1. rhombohedral Ni₅O₄(SO₄) (R3̄m, No. 166): r²SCAN+U shear modulus 71.7 GPa, Young's modulus (Y) 185 GPa
2. trigonal lithium tin molybdenum fluoride (LiSnMoF₆) (P3̄1c, No. 163): r²SCAN+U shear modulus 19 GPa, Young's modulus (Y) 52 GPa